{"compound": "an O vacancy with added F near the interface of amorphous HfO2 on monolayer MoS2", "system": "1.1 Å into the amorphous HfO2 from interface 1", "method": "HSE06+D3(BJ)", "remark": "one site in one model; shallow levels aren't counted", "equilibrium defect charge for any Fermi-level position within the band gap of monolayer MoS₂ [e]": 1}